Calculated properties

IrH(PF₃)₄(g) + 9/2 N₂O(g) → Ir(s) + 4 POF₃(g) + 9/2 N₂(g) + 1/2 H₂O(g) / ωB97M(2) with measured sublimation enthalpies (remark: the same calculation in ωB97M-V missed its lab check) / 298 K reaction enthalpy -13.97 eV
reaction Rh(hfac)(CO)2(g) + 2 CH3CH2OH(g) → Rh(s) + 2 CH2CO(g) + 3/2 C2H2(g) + 4 CO(g) + 6 HF(g), hfac: hexafluoroacetylacetonate / ωB97M-V with measured sublimation enthalpies (remark: this method missed its lab check) / 298 K reaction enthalpy 5.44 eV
deposition of solid Mo from gaseous Mo(CH₂CHCHCH₂)₃ and O₃ by Mo(CH₂CHCHCH₂)₃ + 8 O₃ → Mo + 12 CO₂ + 9 H₂, with all other species gaseous / ωB97M(2) with measured sublimation enthalpies (remark: the same calculation in ωB97M-V missed its lab check) / 298 K reaction enthalpy -66.29 eV
reaction Ni(CH2CHCH2)Cp(g) + 2 SiH3N(CH3)2(g) → NiSi2(s) + CpH(g) + CH3CHCH2(g) + 2 HN(CH3)2(g) + H2(g) / CCSD(T) with measured sublimation enthalpies and rev-vdW-DF2's formation energy of the solid / 298 K reaction enthalpy -1.40 eV
reaction 3 Al(CH3CH(CH2)CH3)3(g) + 4 Ti(CH3)Cl3(g) → Al3Ti(s) + 3 TiCl4(g) + 5/2 CH3CH(CH3)CH3(g) + 13/2 CH3C(CH2)CH3(g) + 4 CH4(g) / ωB97M(2) with measured sublimation enthalpies and rev-vdW-DF2's formation energy of the solid (remark: the same calculation in ωB97M-V missed its lab check) / 298 K reaction enthalpy -1.41 eV
reaction 2 Ru(chd)(CO)3(g) + 9 SiH2Cl2(g) → Ru2Si3(s) + 2 C6H6(g) + 6 SiHCl3(g) + 6 CO(g) + 8 H2(g), chd: 1,3-cyclohexadiene / ωB97M-V with measured sublimation enthalpies and rev-vdW-DF2's formation energy of the solid (remark: this method missed its lab check) / 298 K reaction enthalpy -1.65 eV
reaction Ru(CH2CHCHCH2)(PhEt)(g) + 12 O2(g) → Ru(s) + 12 CO2(g) + 8 H2(g), PhEt: ethylbenzene / ωB97M-V with measured sublimation enthalpies (remark: this method missed its lab check) / 298 K reaction enthalpy -50.08 eV
reaction Pt(CH3)3Cp(g) + 2 SiH3Cl(g) → PtSi(s) + CpH(g) + SiCl2(g) + 3/2 C2H4(g) + 4 H2(g) / CCSD(T) with measured sublimation enthalpies and rev-vdW-DF2's formation energy of the solid / 298 K reaction enthalpy -0.29 eV
reaction TaI5(g) + 13/8 Si2Cl6(g) + 39/8 H2(g) → TaSi2(s) + 5/4 SiI4(g) + 39/4 HCl(g) / ωB97M(2) with measured sublimation enthalpies and rev-vdW-DF2's formation energy of the solid (remark: the same calculation in ωB97M-V missed its lab check) / 298 K reaction enthalpy 5.72 eV
reaction NbBr5(g) + 2 SiHCl3(g) + 9/2 H2(g) → NbSi2(s) + 5 HBr(g) + 6 HCl(g) / ωB97M(2) with measured sublimation enthalpies and rev-vdW-DF2's formation energy of the solid (remark: the same calculation in ωB97M-V missed its lab check) / 298 K reaction enthalpy 5.59 eV
reaction 3 Rh(CH2CHCH2)(CO)2(g) + 4 SiH3N(CH3)2(g) → Rh3Si4(s) + 3 CH3CHCH2(g) + 4 HN(CH3)2(g) + 6 CO(g) + 5/2 H2(g) / ωB97M(2) with measured sublimation enthalpies and rev-vdW-DF2's formation energy of the solid (remark: the same calculation in ωB97M-V missed its lab check) / 298 K reaction enthalpy -3.72 eV
reaction Ni(CH2CHCH2)Cp(g) + SiH2I2(g) → NiSi(s) + 8/5 CpH(g) + 1/5 H2(g) + 2 HI(g) / ωB97M(2) with measured sublimation enthalpies and rev-vdW-DF2's formation energy of the solid (remark: the same calculation in ωB97M-V missed its lab check) / 298 K reaction enthalpy 1.20 eV